DFT results

Task: estimate the RPBE//rev-vdW-DF2 result for the reaction SiCl2I2* → SiClI2* + Cl* on Si-terminated C49-TiSi2(021) (axes a < c < b) (remark: not checked against measurements; the surface itself rearranges; an adsorbate has partly split).
Answer: surface reaction energy ΔE, each adsorbate in its own cell -0.63 eV